Computed values

Formula & Space group & Case & Method & Remark & Result \\
\hline
hexagonal La2O3 & P-3m1 & Al on La's site next to Al on La's site, charge +1, spin 1/2, about C1 symmetry, nucleus: Al with 4 O at 1.77 to 1.85 Å and 1 Al at 2.65 Å, part of the defect, 3.35 Å from the atom with the most spin & HSE & the isotropic part lacks core polarization & ²⁷Al principal hyperfine constant A$_{ii}$ (smallest in magnitude) -0.78 MHz; principal ²⁷Al hyperfine coupling of second-largest magnitude -2.15 MHz; largest-magnitude principal component of A(²⁷Al) -2.37 MHz \\
amorphous In-Ga-Zn oxide (In:Ga:Zn = 1:4:1) & - & O atom (neighbours Ga at 1.87 Å (which has 4 O), Zn at 1.97 Å (4 O), Zn at 2.08 Å (4 O), Ga at 2.10 Å (5 O); 2.49 Å from the defect) at interstitial H (charge -1; as H on metal; nearest metals Ga at 1.7 Å, Zn at 1.8 Å, Ga at 2.8 Å, Ga at 3.0 Å and Ga at 3.1 Å) & LAK ΔSCF on r²SCAN geometries & not checked against measurements; a learned potential made the glass; usually not the lowest form at this charge; without the cell's charged background, about 0.2 eV higher per unit of positive charge & O 1s core-level binding energy shift relative to the O average in the defect-free film -0.22 eV \\
substitutional Mn on the Si sublattice at the Σ9 (221)[1$\bar{1}$0] symmetric tilt boundary in fluorite CoSi$_2$ & - & 2.36 solute atoms per nm² & LDA & - & Mn impurity moment 1.43 μB \\
polar orthorhombic (Pca21) ZrO2 with La on 3.12% of the cation sites and V on 3.12% of the cation sites & - & stress-free, one quasi-random Zr30LaVO64 cell, lowest unconstrained path found for polarization reversal in 32 formula units & r²SCAN+rVV10 & - & average volume per cation in the transition-state structure 34.32 Å^3; calculated band gap (at the transition state) 2.59 eV \\
monoclinic HfO2 & P21/c & N on O's site next to Ta on Hf's site, on the O site with 4 Hf neighbours at a mean 2.20 Å, net spin 1 μB at charge -1 and 2 μB at charge -2 & r²SCAN & the pair isn't bound at some charges; one charge would lose its carrier to a band; from an extrapolated curve; such values missed their lab check & E(q = -2, R$_{eq}$ of q = -1) − E(q = -2, R$_{eq}$ of q = -2) 0.54 eV; Huang–Rhys factor in charge state -2, starting from the geometry of charge state -1 10 \\
the reaction MoF5* + H* → MoF4* + HF* on Mo/Si-terminated tetragonal MoSi2(110) & - & - & harmonic transition-state theory on rev-vdW-DF2 & this method missed its lab check on barriers & log10 k$_{fwd}$ (s⁻¹ per site, unit coverages) at 200 °C -2.9; log10 k$_{fwd}$ (s⁻¹ per site, unit coverages) at 300 °C -0.2; log10 k$_{fwd}$ (s⁻¹ per site, unit coverages) at 400 °C 1.7; log10 of the reverse rate constant in s⁻¹ at 300 °C, per site at unit coverages 2.2 \\
α-cristobalite SiO2(101) with 4.9 single silanols per nm² & - & reaction O-SiH2(NHtBu)* + O3 → O-SiH(NHtBu)(OOOH)* (oxidant's insertion; following O-H* + SiH2(NHtBu)2 → O-SiH2(NHtBu)* + tBuNH2; the grafted Si is bonded to one O of the surface), 1.63 nm² cell & transition-state theory on rev-vdW-DF2//r²SCAN+rVV10 & not checked against measurements; one determinant describes ozone poorly & common logarithm of the barrier-crossing frequency per free site, in s⁻¹, from the gas at 1 Torr and 100 °C 4.7; common logarithm of the barrier-crossing frequency per free site, in s⁻¹, from the gas at 1 Torr and 200 °C 4.1; common logarithm of the barrier-crossing frequency per free site, in s⁻¹, from the gas at 1 Torr and 300 °C 3.7; common logarithm of the barrier-crossing frequency per free site, in s⁻¹, from the gas at 1 Torr and 400 °C 3.5 \\
(2×2) adatom and rest-atom reconstruction of bare Si(111) & - & C atom (in CH3; bonded to 3 H, and to Si of the surface; one of 2 alike) of reacted InMe3 (split into CH3In (on Si) and 2 × CH3 (on Si)), coverage 0.65 per nm² & r²SCAN ΔSCF on r²SCAN+rVV10 geometries & its lab check passed, but had no case like this; the real surface's full reconstruction is left out; other products may be lower & C 1s core-level binding energy (CLBE, from the surface's pre-adsorption vacuum level, aligned to one measured peak) 288.67 eV \\